Simulation summary

We ran rev-vdW-DF2 on the reaction Al(C2H5)(EtCp)* → Al(EtCp)* + C2H5* on Al/Ni-terminated NiAl(110) (remark: this method missed its lab check) and found that its forward barrier Ea,fwd, referenced to the adsorbed reactant is 0.24 eV.